[r2SCAN ΔSCF on r2SCAN+rVV10 geometries] bare W(110), surface W atom (bonded to 10 W, and to F of the adsorbate; 0.1 Å above the adsorbate-free surface's top heavy atom; one of 4 alike) beside reacted SiF4 (split into F3Si (on W) and F (on W)), coverage 0.88 per nm² (remark: its lab check passed, but had no case like this; other products may be lower): core-level W 4f7/2 binding energy (from the Fermi level, calibrated to one measured line) = 31.36 eV, core-level W 4f7/2 binding-energy shift (relative to the substrate's own line) = -0.03 eV, initial-state part of the W 4f7/2 shift (relative to the substrate's own line) = 0.13 eV, final-state (screening) part of the W 4f7/2 shift (relative to the substrate's own line) = -0.16 eV
[PBEsol ΔSCF on r2SCAN+rVV10 geometries] amorphous SiO2 with 4.1 OH groups/nm², W atom (in a molecule with no bond to the surface; bonded to 6 C) of intact adsorbed W(CO)6, at a coverage of 0.69/nm² (remark: its lab check passed, but had no case like this; one small patch, and a learned potential made the glass; the surface is metastable, as it has a lower form; its calibration, in a metal, may not carry over; less sure for a transition metal in a compound): core-level W 4f7/2 binding energy (from the vacuum level of the adsorbate-free surface, calibrated to one measured line) = 37.48 eV